Computed values

Task: estimate the r2SCAN result for Ir2Si [I4/mmm] (on the lattice of Pt2Si).
Answer: frequency of the lowest Γ-point optical mode (negative values denote imaginary frequencies) 107.5 cm-1

Task: estimate the HSE06 result for CoVTa2 [Immm].
Answer: calculated bandgap energy 0.00 eV

Task: estimate the r2SCAN result for Pb2MgSnTe4 [P2/m].
Answer: atomic volume 32.1 Å^3/atom

Q: What does PET-OMAD-S (machine-learned potential) give for In2ZnTi [P4/mmm] (remark: without LO-TO splitting)?
A: The highest phonon wavenumber at q = 0 (without LO–TO splitting) is 233 cm-1.

Q: What does PBEsol give for MgRhZn [P-62m]?
A: The C33 is 137.2 GPa, the C44 is 36.41 GPa, the Poisson's ratio from the Hill-averaged bulk and shear moduli is 0.393, the polycrystalline P-wave velocity is 4.644 km s⁻¹, the polycrystalline transverse sound velocity is 1.948 km s⁻¹ and the Debye temperature from elastic constants is 261.8 K.

Q: What does HSE06 give for PbBa3SbSe2Br [Immm] (remark: doubtful: the cell and its end members may not have kept one structure)?
A: The excess enthalpy over a mechanical mixture of I4/mmm Ba4SbSe2Br and I4/mmm Pb4SbSe2Br is 6.891 meV/atom.

Q: What does HSE06 give for Zn3Cd3S5Se [P3m1] (on the lattice of Mg3Zn3S5Se)?
A: The calculated bandgap energy is 2.49 eV.

Q: What does vdW-DF give for RhTiP [F-43m]?
A: The bulk modulus B0 is 144 GPa.